According to HSE06, Ba2ScRuO6 (space group Fm-3m, #225) has an E_f of -2.58 eV atom⁻¹.
According to r2SCAN+U, Fe2BP3O12 (space group P63/m, #176) has a magnetic moment per atom of 0.00 μB per atom.
At the r²SCAN level, RbMn2Cl2F5 (space group I4/mmm) shows a magnetic moment per atom of 0.80 μB per atom.
At the r²SCAN level, NbIBr3 (space group C2/m, #12) shows an atomic volume of 33.3 Å3/atom.
According to r²SCAN, Rb2SnO2 (space group P212121, #19) has a calculated bandgap energy of 2.02 eV.
At the r²SCAN level, MoReOs (space group Amm2) shows an E_f of 0.08 eV atom⁻¹.
According to HSE06, Ge2SiO6 (space group Pmc21, #26) has a calculated bandgap energy of 4.49 eV.
At the r²SCAN level, Ir3Si (space group I4/mcm, #140) shows a crystal density of 18.31 g/cm³, a decomposition energy (negative if stable) of 29 meV/atom, an atomisation energy per atom of 6.91 eV atom⁻¹ and a total density of states (TDOS) at EF of 0.58 per eV per atom. In experiments on it, the density is 18.52 g/cm³ (SeTl type).
According to r2SCAN+rVV10, MoIBr3 (space group P2/m, #10) has a magnetic moment per atom of 0.00 μB per atom.
According to PBE, CsCu3O2 (space group P-3m1, #164) has a calculated direct band gap of 1.48 eV.
According to r2SCAN+rVV10, alpha-potassium ditelluride has a magnetic moment per atom of 0.00 μB per atom.
At the r²SCAN level, LuMn5Bi6 (space group R3m, #160) shows an atomic volume of 25.6 Å3/atom.
According to r²SCAN, Gd3CuSi3 (space group Imm2, #44) has an atomic volume of 21.0 Å3/atom.
At the r²SCAN level, InSnIBr2 (space group Cm, #8) shows a magnetic moment per atom of 0.00 μB per atom.
According to HSE06 under pressure (with r2SCAN's cells and pressures), copper tantalum telluride (space group P-43m, #215) has a HSE06 hydrostatic gap deformation potential ∂Eg/∂ln V of 1.84 eV and a derivative of the minimum direct HSE06 bandgap with respect to ln V of 0.84 eV.
At the r²SCAN level, NbPb8Se (space group P-3m1, #164) shows a magnetic moment per atom of 0.00 μB per atom.